Calculated properties

formula & symmetry & method & result \\
\hline
monoclinic Ba12RhPt5 & C2/m, #12 & r²SCAN+rVV10 & DOS at E_F with SOC 0.40 per eV per atom \\
monoclinic FeAs3O9 & Cc, #9 & r²SCAN+U & elastic stiffness C44 33.4 GPa; elastic stiffness C55 35.0 GPa; elastic stiffness C66 46.5 GPa; elastic stiffness C15 -12.7 GPa; elastic stiffness C25 -3.2 GPa; elastic stiffness C35 -3.0 GPa \\